First-principles data

MgTaRu$_{2}$ [Fm$\bar{3}$m] | LDA | D(E) averaged from about 0.4 eV below to about 0.4 eV above E$_{F}$ 0.695 states/eV per atom